First-principles data

compound, system, theory, remark, site spin magnetisation (Voronoi-cell integration) [electrons]
Si, "In_Si, charge 0, spin 1/2, about Cs symmetry, nucleus: In with 4 Si at 2.52 to 2.60 Å, part of the defect, 2.6 Å from the atom with the most spin", DD-PBE0 on HSE06 geometries, the cell is far too small for this state, 0.056